Q: What does Boltzmann equation in r2SCAN give for Zn3TeS2 (Imm2) (temperature: 300)?
A: The average κ_L (r2SCAN, 300 K) is 16.0 W/mK, the lattice thermal conductivity along the least conductive direction at room temperature (BTE, r2SCAN) is 14.91 W/mK, the max-to-min anisotropy ratio of the phonon thermal conductivity at room temperature from r²SCAN BTE calculations is 1.16, the mean relative phonon linewidth at room temperature (BTE, r2SCAN) is 1.71 % and the off-diagonal share of the lattice thermal conductivity at room temperature from r2SCAN Boltzmann transport is 0.64 %.

Q: What does Boltzmann equation in r2SCAN give for yttrium aluminum selenide (YAlSe3) (No. 14) (temperature: 300)?
A: The average κ_L (r2SCAN, 300 K) is 0.90 W/mK, the lattice thermal conductivity along the least conductive direction at room temperature (BTE, r2SCAN) is 0.82 W/mK, the max-to-min anisotropy ratio of the phonon thermal conductivity at room temperature from r²SCAN BTE calculations is 1.16, the mean relative phonon linewidth at room temperature (BTE, r2SCAN) is 2.20 % and the off-diagonal share of the lattice thermal conductivity at room temperature from r2SCAN Boltzmann transport is 29.00 %.

Task: estimate the Boltzmann equation in r2SCAN+rVV10 result for scandium indium telluride (ScInTe3) (No. 160) (temperature: 300).
Answer: average κ_L (r2SCAN, 300 K) 4.13 W/mK, lattice thermal conductivity along the least conductive direction at room temperature (BTE, r2SCAN) 1.28 W/mK, max-to-min anisotropy ratio of the phonon thermal conductivity at room temperature from r²SCAN BTE calculations 4.34 and off-diagonal share of the lattice thermal conductivity at room temperature from r2SCAN Boltzmann transport 1.00 %

Q: What does Boltzmann equation in r2SCAN give for magnesium aluminum sulfide (MgAl2S4) (No. 227) (temperature: 300)?
A: The average κ_L (r2SCAN, 300 K) is 10.58 W/mK, the lattice thermal conductivity along the least conductive direction at room temperature (BTE, r2SCAN) is 10.58 W/mK, the max-to-min anisotropy ratio of the phonon thermal conductivity at room temperature from r²SCAN BTE calculations is 1.00, the mean relative phonon linewidth at room temperature (BTE, r2SCAN) is 1.40 % and the off-diagonal share of the lattice thermal conductivity at room temperature from r2SCAN Boltzmann transport is 6.01 %.

Task: estimate the Boltzmann equation in r2SCAN result for Ge2LaO7Sc (No. 14) (temperature: 300).
Answer: average κ_L (r2SCAN, 300 K) 3.41 W/mK, lattice thermal conductivity along the least conductive direction at room temperature (BTE, r2SCAN) 3.31 W/mK, max-to-min anisotropy ratio of the phonon thermal conductivity at room temperature from r²SCAN BTE calculations 1.07, mean relative phonon linewidth at room temperature (BTE, r2SCAN) 1.88 % and off-diagonal share of the lattice thermal conductivity at room temperature from r2SCAN Boltzmann transport 15.13 %

Q: What does Boltzmann equation in r2SCAN give for AgCuHgS4Sn (No. 82) (temperature: 300) (remark: without scattering by electrons)?
A: The average κ_L (r2SCAN, 300 K) is 0.791 W/mK, the lattice thermal conductivity along the least conductive direction at room temperature (BTE, r2SCAN) is 0.77 W/mK and the max-to-min anisotropy ratio of the phonon thermal conductivity at room temperature from r²SCAN BTE calculations is 1.03.

Q: What does Boltzmann equation in r2SCAN give for AsInTe3 (No. 14) (temperature: 300)?
A: The average κ_L (r2SCAN, 300 K) is 0.35 W/mK, the lattice thermal conductivity along the least conductive direction at room temperature (BTE, r2SCAN) is 0.27 W/mK, the max-to-min anisotropy ratio of the phonon thermal conductivity at room temperature from r²SCAN BTE calculations is 1.69, the mean relative phonon linewidth at room temperature (BTE, r2SCAN) is 5.70 % and the off-diagonal share of the lattice thermal conductivity at room temperature from r2SCAN Boltzmann transport is 37.00 %.

Task: estimate the Boltzmann equation in r2SCAN result for S2SeTb2 (No. 62) (temperature: 300).
Answer: average κ_L (r2SCAN, 300 K) 3.38 W/mK, lattice thermal conductivity along the least conductive direction at room temperature (BTE, r2SCAN) 2.74 W/mK, max-to-min anisotropy ratio of the phonon thermal conductivity at room temperature from r²SCAN BTE calculations 1.63, mean relative phonon linewidth at room temperature (BTE, r2SCAN) 1.48 % and off-diagonal share of the lattice thermal conductivity at room temperature from r2SCAN Boltzmann transport 5.51 %

Q: What does Boltzmann equation in r2SCAN give for lutetium molybdenum oxide (LuMoO4) (No. 2) (temperature: 300)?
A: The average κ_L (r2SCAN, 300 K) is 7.76 W/mK, the lattice thermal conductivity along the least conductive direction at room temperature (BTE, r2SCAN) is 5.58 W/mK, the max-to-min anisotropy ratio of the phonon thermal conductivity at room temperature from r²SCAN BTE calculations is 1.76, the mean relative phonon linewidth at room temperature (BTE, r2SCAN) is 1.60 % and the off-diagonal share of the lattice thermal conductivity at room temperature from r2SCAN Boltzmann transport is 3.18 %.

Task: estimate the Boltzmann equation in r2SCAN result for manganese scandium gallium sulfide (MnScGaS4) (No. 74) (temperature: 300) (remark: without scattering by electrons or spins).
Answer: average κ_L (r2SCAN, 300 K) 5.83 W/mK, lattice thermal conductivity along the least conductive direction at room temperature (BTE, r2SCAN) 5.43 W/mK and max-to-min anisotropy ratio of the phonon thermal conductivity at room temperature from r²SCAN BTE calculations 1.18

Q: What does Boltzmann equation in r2SCAN give for Ca2Ge3O8 (C2/m) (temperature: 300)?
A: The average κ_L (r2SCAN, 300 K) is 7.58 W/mK, the lattice thermal conductivity along the least conductive direction at room temperature (BTE, r2SCAN) is 5.99 W/mK, the max-to-min anisotropy ratio of the phonon thermal conductivity at room temperature from r²SCAN BTE calculations is 1.70, the mean relative phonon linewidth at room temperature (BTE, r2SCAN) is 2.40 % and the off-diagonal share of the lattice thermal conductivity at room temperature from r2SCAN Boltzmann transport is 6.00 %.

Task: estimate the Boltzmann equation in r2SCAN result for Lu2O2(CN2) (P-3m1) (temperature: 300).
Answer: average κ_L (r2SCAN, 300 K) 7.08 W/mK, lattice thermal conductivity along the least conductive direction at room temperature (BTE, r2SCAN) 5.12 W/mK, max-to-min anisotropy ratio of the phonon thermal conductivity at room temperature from r²SCAN BTE calculations 1.58, mean relative phonon linewidth at room temperature (BTE, r2SCAN) 2.19 % and off-diagonal share of the lattice thermal conductivity at room temperature from r2SCAN Boltzmann transport 3.72 %

Task: estimate the Boltzmann equation in r2SCAN result for scheelite-type GeO4Zr (temperature: 300).
Answer: average κ_L (r2SCAN, 300 K) 13.12 W/mK, lattice thermal conductivity along the least conductive direction at room temperature (BTE, r2SCAN) 9.42 W/mK, max-to-min anisotropy ratio of the phonon thermal conductivity at room temperature from r²SCAN BTE calculations 1.59, mean relative phonon linewidth at room temperature (BTE, r2SCAN) 1.11 % and off-diagonal share of the lattice thermal conductivity at room temperature from r2SCAN Boltzmann transport 2.98 %

Q: What does Boltzmann equation in r2SCAN give for yttrium gallium telluride (Y2GaTe) (No. 166) (temperature: 300) (remark: without scattering by electrons; metallic, and in good metals electrons carry most of the heat; the lattice part leaves out scattering by electrons, so may be too high)?
A: The average κ_L (r2SCAN, 300 K) is 8.9 W/mK, the lattice thermal conductivity along the least conductive direction at room temperature (BTE, r2SCAN) is 8.22 W/mK and the max-to-min anisotropy ratio of the phonon thermal conductivity at room temperature from r²SCAN BTE calculations is 1.25.

Task: estimate the Boltzmann equation in r2SCAN result for mercury cadmium sulfide (Hg2CdS3) (No. 44) (temperature: 300).
Answer: average κ_L (r2SCAN, 300 K) 0.735 W/mK, lattice thermal conductivity along the least conductive direction at room temperature (BTE, r2SCAN) 0.58 W/mK, max-to-min anisotropy ratio of the phonon thermal conductivity at room temperature from r²SCAN BTE calculations 1.50, mean relative phonon linewidth at room temperature (BTE, r2SCAN) 6.96 % and off-diagonal share of the lattice thermal conductivity at room temperature from r2SCAN Boltzmann transport 18.31 %

Task: estimate the Boltzmann equation in r2SCAN result for perovskite LuGaO3 (Pnma) (temperature: 300).
Answer: average κ_L (r2SCAN, 300 K) 6.4 W/mK, lattice thermal conductivity along the least conductive direction at room temperature (BTE, r2SCAN) 6.22 W/mK, max-to-min anisotropy ratio of the phonon thermal conductivity at room temperature from r²SCAN BTE calculations 1.08, mean relative phonon linewidth at room temperature (BTE, r2SCAN) 2.30 % and off-diagonal share of the lattice thermal conductivity at room temperature from r2SCAN Boltzmann transport 8.03 %

Task: estimate the Boltzmann equation in r2SCAN result for hafnium tin oxide (Hf3SnO8) (No. 2) (temperature: 300).
Answer: average κ_L (r2SCAN, 300 K) 5.92 W/mK, lattice thermal conductivity along the least conductive direction at room temperature (BTE, r2SCAN) 4.90 W/mK, max-to-min anisotropy ratio of the phonon thermal conductivity at room temperature from r²SCAN BTE calculations 1.40, mean relative phonon linewidth at room temperature (BTE, r2SCAN) 1.81 % and off-diagonal share of the lattice thermal conductivity at room temperature from r2SCAN Boltzmann transport 9.20 %

As measured, CdTe (F-43m) has a thermal conductivity of 0.06 W/(cm K) (zincblende).
Q: What does Boltzmann equation in r2SCAN give for cubic CdTe (temperature: 300)?
A: The average κ_L (r2SCAN, 300 K) is 6.14 W/mK, the lattice thermal conductivity along the least conductive direction at room temperature (BTE, r2SCAN) is 6.14 W/mK, the max-to-min anisotropy ratio of the phonon thermal conductivity at room temperature from r²SCAN BTE calculations is 1.00, the mean relative phonon linewidth at room temperature (BTE, r2SCAN) is 2.70 % and the off-diagonal share of the lattice thermal conductivity at room temperature from r2SCAN Boltzmann transport is 1.78 %.

Task: estimate the Boltzmann equation in r2SCAN result for ordered ZnSe0.2S0.8 (No. 82) (temperature: 300).
Answer: average κ_L (r2SCAN, 300 K) 23.7 W/mK, lattice thermal conductivity along the least conductive direction at room temperature (BTE, r2SCAN) 23.07 W/mK, max-to-min anisotropy ratio of the phonon thermal conductivity at room temperature from r²SCAN BTE calculations 1.04, mean relative phonon linewidth at room temperature (BTE, r2SCAN) 1.56 % and off-diagonal share of the lattice thermal conductivity at room temperature from r2SCAN Boltzmann transport 0.80 %

Q: What does Boltzmann equation in r2SCAN give for magnesium manganese telluride (MgMnTe2) (No. 122) (temperature: 300) (remark: without scattering by spins)?
A: The average κ_L (r2SCAN, 300 K) is 12.17 W/mK, the lattice thermal conductivity along the least conductive direction at room temperature (BTE, r2SCAN) is 11.89 W/mK and the max-to-min anisotropy ratio of the phonon thermal conductivity at room temperature from r²SCAN BTE calculations is 1.04.

Q: What does Boltzmann equation in r2SCAN give for yttrium manganese iron oxide (Y2MnFeO6) (No. 14) (temperature: 300) (remark: without scattering by spins)?
A: The average κ_L (r2SCAN, 300 K) is 5.43 W/mK, the lattice thermal conductivity along the least conductive direction at room temperature (BTE, r2SCAN) is 4.94 W/mK and the max-to-min anisotropy ratio of the phonon thermal conductivity at room temperature from r²SCAN BTE calculations is 1.16.

Q: What does Boltzmann equation in r2SCAN give for scandium molybdenum oxide (Sc2MoO6) (No. 150) (temperature: 300)?
A: The average κ_L (r2SCAN, 300 K) is 3.05 W/mK, the lattice thermal conductivity along the least conductive direction at room temperature (BTE, r2SCAN) is 2.90 W/mK, the max-to-min anisotropy ratio of the phonon thermal conductivity at room temperature from r²SCAN BTE calculations is 1.16, the mean phonon Γ/ω (r2SCAN, 300 K) is 3.8 % and the off-diagonal share of the lattice thermal conductivity at room temperature from r2SCAN Boltzmann transport is 24.84 %.

Q: What does Boltzmann equation in r2SCAN give for BaGeTeO6 (P312) (temperature: 300)?
A: The average κ_L (r2SCAN, 300 K) is 8.29 W/mK, the lattice thermal conductivity along the least conductive direction at room temperature (BTE, r2SCAN) is 4.65 W/mK, the max-to-min anisotropy ratio of the phonon thermal conductivity at room temperature from r²SCAN BTE calculations is 2.18, the mean relative phonon linewidth at room temperature (BTE, r2SCAN) is 1.11 % and the off-diagonal share of the lattice thermal conductivity at room temperature from r2SCAN Boltzmann transport is 2.16 %.

Q: What does Boltzmann equation in r2SCAN give for ordered Ge0.5Si0.5O2 (No. 152) (temperature: 300)?
A: The average κ_L (r2SCAN, 300 K) is 6.34 W/mK, the lattice thermal conductivity along the least conductive direction at room temperature (BTE, r2SCAN) is 4.82 W/mK, the max-to-min anisotropy ratio of the phonon thermal conductivity at room temperature from r²SCAN BTE calculations is 1.95, the mean relative phonon linewidth at room temperature (BTE, r2SCAN) is 1.60 % and the off-diagonal share of the lattice thermal conductivity at room temperature from r2SCAN Boltzmann transport is 6.00 %.

Q: What does Boltzmann equation in r2SCAN give for platinum selenide (Pt2Se3) (No. 12) (temperature: 300) (remark: without scattering by electrons; metallic, and in good metals electrons carry most of the heat; the lattice part leaves out scattering by electrons, so may be too high)?
A: The average κ_L (r2SCAN, 300 K) is 1.18 W/mK, the lattice thermal conductivity along the least conductive direction at room temperature (BTE, r2SCAN) is 0.58 W/mK and the max-to-min anisotropy ratio of the phonon thermal conductivity at room temperature from r²SCAN BTE calculations is 2.92.

Task: estimate the Boltzmann equation in r2SCAN result for strontium magnesium chloride (SrMgCl4) (No. 13) (temperature: 300).
Answer: average κ_L (r2SCAN, 300 K) 0.90 W/mK, lattice thermal conductivity along the least conductive direction at room temperature (BTE, r2SCAN) 0.78 W/mK, max-to-min anisotropy ratio of the phonon thermal conductivity at room temperature from r²SCAN BTE calculations 1.42, mean relative phonon linewidth at room temperature (BTE, r2SCAN) 6.70 % and off-diagonal share of the lattice thermal conductivity at room temperature from r2SCAN Boltzmann transport 32.00 %

Q: What does Boltzmann equation in r2SCAN give for Ge2MnSe4 (No. 62) (temperature: 300) (remark: without scattering by spins)?
A: The average κ_L (r2SCAN, 300 K) is 0.629 W/mK, the lattice thermal conductivity along the least conductive direction at room temperature (BTE, r2SCAN) is 0.49 W/mK and the max-to-min anisotropy ratio of the phonon thermal conductivity at room temperature from r²SCAN BTE calculations is 1.50.

Q: What does Boltzmann equation in r2SCAN give for chalcopyrite-type P2SiZn (temperature: 300)?
A: The average κ_L (r2SCAN, 300 K) is 27.7 W/mK, the lattice thermal conductivity along the least conductive direction at room temperature (BTE, r2SCAN) is 27.57 W/mK, the max-to-min anisotropy ratio of the phonon thermal conductivity at room temperature from r²SCAN BTE calculations is 1.01, the mean relative phonon linewidth at room temperature (BTE, r2SCAN) is 0.62 % and the off-diagonal share of the lattice thermal conductivity at room temperature from r2SCAN Boltzmann transport is 0.58 %.